According to HSE06 ΔSCF on r2SCAN geometries, B on Ga's site next to a vacancy of Ga in zinc-blende GaAs [F-43m] (charge -3, atom: As with 1 B at 2.13 Å and 2 Ga at 2.45 to 2.46 Å, 2.1 Å from the defect) (remark: such values missed their lab check; one k-point can split like atoms by about 0.3 eV) has an As 3d core-level shift relative to the perfect crystal of -1.23 eV.